Q: What does r2SCAN meta-GGA give for a complex of one nitrogen vacancy and 2 hydrogen atoms near the interface of Al2O3 on GaN(0001) (0.9 Å into the GaN from interface 2, the N face, (000-1), of GaN against Al2O3) (remark: one site in one model; includes a wider rearrangement of the stack; the defect moves or rebonds away from this site; an unsure charge correction; not checked against measurements)?
A: The energy released on binding 2 free H atoms at constant charge +3 is 5.68 eV.

Q: What does r2SCAN meta-GGA give for an O vacancy with 2 H atoms added near the interface between Si4O5N2 and Si(001) (1.5 Å into the amorphous Si4O5N2 from interface 1) (remark: one site in one model; not checked against measurements)?
A: The energy released on binding 2 free H atoms at constant charge 0 is 4.83 eV, the binding energy w.r.t. 2 gas-phase H atoms (positive when bound), Fermi level at the valence band edge of Si is 4.83 eV, the E_b relative to 2 isolated H atoms (E_b > 0 if bound), E_F at midgap of Si is 4.83 eV and the binding energy vs. 2 free H atoms (bound if > 0), Fermi energy at the conduction-band minimum of Si is 4.83 eV.